Q: What does optB88-vdW//rev-vdW-DF2 give for BH3 adsorbed on Ru(0001) precovered with 1.3 hfac per nm² (1.59 nm² cell, hfac: hexafluoroacetylacetonate) (remark: the same calculation in rev-vdW-DF2 missed its lab check on clean surfaces; the clean surface's cell may differ in width)?
A: The E_ads − E_ads(clean surface), positive if weaker is -0.07 eV.

Q: What does r2SCAN+rVV10//rev-vdW-DF2 give for adsorbed HI on Rh(111) with preadsorbed CO at 9.9 per nm² (A = 1.01 nm²) (remark: the same calculation in rev-vdW-DF2 missed its lab check on clean surfaces; the layer rearranges into a higher form than its reference, and a lower one may exist; an adsorbed state may be short-lived; the slab's lower magnetic state isn't used)?
A: The E_ads − E_ads(clean surface), positive if weaker is 0.14 eV.